Simulation summary

According to LDA, ordered Sn$_{0.25}$Ge$_{0.5}$Si$_{0.25}$O$_2$ (Cmmm) has a heat of formation of -2.25 eV/atom.